Task: estimate the LAK on r2SCAN geometries result for an O atom (bonded to 1 In and 2 Ga; 3.27 Å from the defect) at an O vacancy (charge +2; the missing O was bonded to 2 In and 1 Ga; nearest metals In at 2.1 Å, In at 2.7 Å, Ga at 3.0 Å, Ga at 3.0 Å and Ga at 3.2 Å) in amorphous indium gallium oxide with an atomic In:Ga ratio of 1:1 (remark: such values missed their lab check; a learned potential made the glass; includes a lasting rearrangement of the glass).
Answer: ¹⁷O quadrupole coupling constant (C_Q) 5.86 MHz

Q: What does rev-vdW-DF2 give for Al(CH3CH(CH2)CH3)Cp adsorbed on Al-terminated D023-ZrAl3(110) (remark: some starts fell apart, so it may be short-lived)?
A: The shortest adsorbate-surface Al-Al bond length is 2.84 Å, the shortest interfacial Al–Zr bond, adsorbate Al to surface Zr is 2.87 Å, the shortest interfacial C–Al bond, adsorbate C to surface Al is 2.31 Å, the longest intra-adsorbate Al-C bond length is 2.26 Å and the longest intra-adsorbate C-C bond length is 1.54 Å.

Task: estimate the LDA on r2SCAN+rVV10 geometries result for a shorted capacitor of wurtzite Al0.67Sc0.33N (0001) on Mo(110) and under W(110) (8 cation planes thick, ordered alloy with zigzag chains of the rarer cation, bcc Mo and bcc W strained to fit the film, abrupt single-domain model, polarized toward the top interface) (remark: not checked against measurements).
Answer: internal electric field along the film normal (positive along the polarization) 2.1 MV/cm

Q: What does HISS give for interstitial O next to interstitial O in InGaZnO4 (P2/m) (with its cations ordered, net spin 1 μB at charge -1 and 0 μB at charge -2) (remark: one charge is never the lowest (negative U); the pair isn't bound at some charges)?
A: The mass-weighted atomic displacement between the relaxed -1 and -2 charge states is 3.02 amu^½ Å and the largest shift in atomic position between the relaxed -1 and -2 charge states is 0.24 Å.

Q: What does r2SCAN+rVV10 give for a free-standing (101) film of 6 cation layers cut from anatase (I41/amd) TiO2 (2×1 cell, bare, doped with 2 Sm for Ti and 1 O vacancy per 39 Å² cell, dopants in the second cation layer) (remark: not checked against measurements)?
A: The ECN_av(Sm) is 5.6, the average Sm–ligand distance in the first coordination shell is 2.316 Å, the average Bader effective charge of Sm is 2.18 e, the shortest Sm–Sm distance is 3.61 Å, the separation of the closest Sm–V_O pair is 0.64 Å and the change in bond vectors far from the dopant atoms (mean) is 0.04 Å.

Task: estimate the HISS result for gold substituting for zinc (Au<sub>Zn</sub>) in cubic zinc selenide (total magnetization (μB): 1 for q = 0, 0 for q = -1) (remark: such values missed their lab check).
Answer: spectral width of the emission at T = 0 K (e⁻ capture, initial q = 0) 0.16 eV and free-to-bound emission linewidth at 0 K (hole capture in charge state -1) 0.15 eV

Q: What does RPBE at r2SCAN's lattice give for a phosphorus–titanium defect pair (P<sub>Si</sub>–Ti<sub>Hf</sub>) in hafnon (hafnium silicate) (q = 0, C2v)?
A: The mean P–O distance (defect P to 4 O neighbours) is 1.547 Å.

Task: estimate the ωB97X-D3(BJ) result for the reactant complex of the gas-phase protolysis TaBr4F + HF → TaBr3F2 + HBr (singlet).
Answer: interatomic distance R(Ta-Br) for the bond cleaved during the reaction 2.52 Å, Ta–Br Mayer BO (bond cleaved in the reaction) 0.96, interatomic distance R(H-F) for the bond cleaved during the reaction 0.95 Å, H–F Mayer BO (bond cleaved in the reaction) 0.88, Ta-F bond distance (bond that forms during the reaction) 2.43 Å and tantalum-fluorine bond order from Mayer analysis for the bond that the reaction forms 0.23

Task: estimate the DD-PBE0 on HSE06 geometries result for a germanium–yttrium defect pair (Ge<sub>Al</sub>–Y<sub>Al</sub>) in alpha-alumina (R-3c) (charge 0, spin 1/2, about C3 symmetry, nucleus: Al with 6 O at 1.83 to 2.00 Å, 3.6 Å from the atom with the most spin, mean of 3 alike) (remark: this charge is never the stable one; the isotropic part lacks core polarization).
Answer: ²⁷Al isotropic hyperfine coupling constant 7.17 MHz and ²⁷Al dipolar hyperfine coupling b (A<sub>∥</sub> = a<sub>iso</sub> + 2b) 0.72 MHz

Q: What does PBEsol on HSE06 geometries give for a germanium–silicon defect pair (Ge<sub>Si</sub>–Si<sub>N</sub>) in β-silicon nitride (charge +2, spin 1/2, on the N site with 3 Si at a mean 1.74 Å, about Cs symmetry, nucleus: Ge with 5 N at 2.50 to 2.87 Å and 3 Si at 2.50 to 2.83 Å, part of the defect and with the most spin)?
A: The e²qQ/h of ⁷³Ge is -89.5 MHz and the Voronoi spin population of the atom is 0.280 electrons.

Q: What does DD-r2SCAN give for a tantalum–hydrogen defect pair (Ta<sub>Hf</sub>–H<sub>i</sub>) in HZO (HfZrO<sub>4</sub>) (Pc) (total magnetization (μB): 0 for q = +2, 1 for q = +1) (remark: one charge is never the lowest (negative U); the pair isn't bound at some charges)?
A: The E(2+/+) - E<sub>VBM</sub> is 4.79 eV and the E<sub>CBM</sub> - E(2+/+) is 1.54 eV.

Task: estimate the r2SCAN+rVV10 result for AlN in the flat-layer P6_3/mmc-type hexagonal structure (planarity imposed), with In on 8.33% and Y on 8.33% of cation sites (0 GPa, Al<sub>40</sub>In<sub>4</sub>Y<sub>4</sub>N<sub>48</sub> quasirandom supercell, single configuration) (remark: not checked against measurements).
Answer: relative energy with respect to the wurtzite phase 263.4 meV per formula unit

Task: estimate the hybrid DFT (HSE06) result for C_O with added H near the a-HfO<sub>2</sub>/a-In<sub>3</sub>GaZn<sub>2</sub>O<sub>8</sub> interface (d<sub>int</sub> = 6.4 Å (in a-In<sub>3</sub>GaZn<sub>2</sub>O<sub>8</sub>, from interface #2)) (remark: one site in one model; the passivant doesn't stay bonded at the defect; this method missed its lab check).
Answer: isotropic C-13 HFC of the atom with the most spin, q = +6 496.0 MHz

Q: What does rev-vdW-DF2 with HSE06 band edges give for zinc substituting for bismuth (Zn<sub>Bi</sub>) in monoclinic BiSbTe<sub>3</sub> (P2/m) (ordered compound, μ<sub>i</sub> set to the pure elements) (remark: an unsure finite-size correction; not checked against measurements)?
A: The midgap formation energy is 0.09 eV and the ground-state defect charge for E<sub>F</sub> − E<sub>V</sub> = E<sub>g</sub>/2 is -1 e.

Q: What does r2SCAN+rVV10 give for the band of the Si-O stretch of OH bonded to Si (mixed with the bend of OH bonded to Si; motion of the slab's own bonds; the lower in wavenumber of 2 such; 2 modes per cell) at the reacting site after the step O-H* + MoOCl4 → O-MoOCl3* + HCl on α-cristobalite SiO<sub>2</sub>(101) slab bearing 4.9 single silanols (≡Si-OH) per square nanometer of surface (cell area 1.6 nm²) (remark: such values missed their lab check in r2SCAN+rVV10; the product may have lower forms; less sure, as it couples to atoms that were held)?
A: The lowest harmonic normal-mode frequency within the band is 881 cm-1 and the upper end of the band's harmonic frequency range is 900 cm-1.

Task: estimate the ωB97X-D3(BJ) result for the transition state of the gas-phase reaction Hf(CH3O)3Cp + Si(OH)3(Si(OH)3) → Hf(Si(OH)3)(CH3O)2Cp + Si(OH)3(OCH3) (singlet path, step 1 of 2; second reactant: a molecular model of an oxygen vacancy, which is an Si-Si bond; surface modeled: silica) (remark: another of the model's groups binds in the highest saddle, which may lie too low).
Answer: Si-O bond distance (bond that forms during the reaction) 1.69 Å and silicon-oxygen bond order from Mayer analysis for the bond that the reaction forms 0.90